Computed values

Calculations on Ba6NiPtAu2 (space group R3) with DFT (r2SCAN) yield a cell volume per atom of 41.0 Å3/atom.